Calculated properties

Task: estimate the PBEsol ΔSCF on r2SCAN+rVV10 geometries result for a surface Hf atom (bonded to 6 O, and to C of the adsorbate; 1.1 Å below the adsorbate-free surface's top heavy atom) beside intact adsorbed CO on HfO2(001) (monoclinic, hydroxylated, bridging OH at 7.6 nm⁻²) (θ = 0.95 nm⁻²) (remark: its lab check passed, but had no case like this; its calibration, in a metal, may not carry over; less sure for a transition metal in a compound).
Answer: Hf 4f7/2 binding energy (referenced to the vacuum level of the adsorbate-free surface, calibrated to one measured line) 21.05 eV